Task: estimate the DFT (PBEsol) result for F substituting for N in MoN (space group Pm-3m) (1 in 12).
Answer: energy of substitution -2.0 eV

Q: What does r2SCAN meta-GGA give for the point defect Hg_Au in tetragonal Pt-Au-Ga compound Pt6AuGa (space group P4/mmm) (1 out of 4)?
A: The energy of substitution is -0.1 eV.